Computed values

1. α-cristobalite SiO2(101) with 4.9 single silanols per nm², band of the antisymmetric deformation of CH3 bonded to N (the lower in wavenumber of 2 such; one mode per cell) at the reacting site before the step O-Hf(NEtMe)(OH)2* + H2O → O-Hf(OH)3* + HNEtMe (earlier: Hf(NEtMe)4 binds at O-H and loses NEtMe as HNEtMe, then H2O replaces the grafted group's NEtMe with OH, releasing HNEtMe (twice)), 1.6 nm² cell: rev-vdW-DF2 (remark: not checked against measurements) out-of-plane IR intensity per cell 2.2 km/mol